* zincblende BN, C_N-H_i complex: PBE0 (0/2-) charge transition level above the VBM 5.78 eV
* monoclinic Sb2Te3 (C2/m), Mg_Sb center, Wyckoff position 4i (0.24, 0, 0.68): DD-RSH-CAM (+/-) charge transition level above the VBM 0.17 eV, (+/-) charge transition level below the CBM 0.21 eV
* orthorhombic Ca2Si, Al_Si center: r2SCAN with HSE06 band edges (0/-) charge transition level above the VBM 0.27 eV, (0/-) charge transition level below the CBM 0.44 eV
* ZnInAsTe (R3m), Mg on In's site: r2SCAN+rVV10 with HSE06 band edges (0/-) charge transition level above the VBM 0.04 eV, (0/-) charge transition level below the CBM 0.98 eV
* Ho2Si4CN6 (P21/c), Zr on Ho's site, site 4e at 0.16 0.09 0.42: r2SCAN with HSE06 band edges (remark: further charges may be stable; 4f levels left out) (+/0) charge transition level above the VBM 3.28 eV, (+/0) charge transition level below the CBM 1.14 eV, (0/-) charge transition level above the VBM 4.01 eV, (0/-) charge transition level below the CBM 0.42 eV
* rhombohedral MgGeTe2 (R-3m), H_i center: r2SCAN+rVV10 with HSE06 band edges (+/-) charge transition level above the VBM 0.31 eV, (+/-) charge transition level below the CBM 0.32 eV
* Sc2SeS2 (Immm), Zr on Sc's site: r2SCAN with HSE06 band edges (+/0) charge transition level above the VBM 1.88 eV, (+/0) charge transition level below the CBM 0.24 eV, (0/-) charge transition level above the VBM 2.12 eV, (0/-) charge transition level below the CBM 0.01 eV
* hexagonal-diamond Ge (P6_3/mmc), Sb_Ge center: HSE (remark: further charges may be stable) (+/0) charge transition level above the VBM 0.39 eV, (+/0) charge transition level below the CBM 0.00 eV; vs lab value: Ge (Fd-3m): defect level below the conduction band 10.32 meV (for Sb, donor, ground 1s(A1) state); Ge (phase not stated): defect level below the conduction band 9.6 meV (for Sb, 9 K, donor, optical absorption)
* tetragonal Cd2SnSiAs4 (I-4), C_As center: DD-RSH-CAM (0/-) charge transition level above the VBM 0.02 eV, (0/-) charge transition level below the CBM 0.97 eV
* Cd4Se3S (Pmn21), S vacancy: DD-RSH-CAM (remark: further charges may be stable) (2+/0) charge transition level above the VBM 1.38 eV, (2+/0) charge transition level below the CBM 0.86 eV
* 4H-SiC (P6_3mc), Be_Si-F_i complex: HSE (remark: Be_Si–F_i can rearrange into a lower defect) (0/-) charge transition level above the VBM 1.00 eV, (0/-) charge transition level below the CBM 2.14 eV, (-/3-) charge transition level above the VBM 2.82 eV, (-/3-) charge transition level below the CBM 0.32 eV
* monoclinic GaAl2Sb3 (Cc), O_Sb center, Wyckoff position 4a (0.12, 0.25, 0.88): HSE (+/-) charge transition level above the VBM 0.67 eV, (+/-) charge transition level below the CBM 0.92 eV, (-/3-) charge transition level above the VBM 1.34 eV, (-/3-) charge transition level below the CBM 0.24 eV
* orthorhombic CsAs2Se3 (Pnma), I_Se center, Wyckoff position 4c at (0.09, 0.25, 0.59): DD-RSH-CAM (+/0) charge transition level above the VBM 1.52 eV, (+/0) charge transition level below the CBM 0.83 eV, (0/-) charge transition level above the VBM 1.58 eV, (0/-) charge transition level below the CBM 0.77 eV
* monoclinic CaAl4O7 (C2/c), V_O center, Wyckoff 4e, x = 0, y = 0.47, z = 0.25: r2SCAN with HSE06 band edges (remark: further charges may be stable) (2+/0) charge transition level above the VBM 3.30 eV, (2+/0) charge transition level below the CBM 2.53 eV
* cubic Sc2O3, Mg_Sc-V_Sc complex: HSE (remark: Mg_Sc–v_Sc(-4) may not be converged) (-/4-) charge transition level above the VBM 2.16 eV, (-/4-) charge transition level below the CBM 3.54 eV
* rhombohedral Sc2(CN2)3 (R-3c), Sc_i center: r2SCAN with HSE06 band edges (remark: further charges may be stable) (3+/2+) charge transition level above the VBM 2.71 eV, (3+/2+) charge transition level below the CBM 1.95 eV, (2+/+) charge transition level above the VBM 2.81 eV, (2+/+) charge transition level below the CBM 1.86 eV, (+/-) charge transition level above the VBM 3.74 eV, (+/-) charge transition level below the CBM 0.93 eV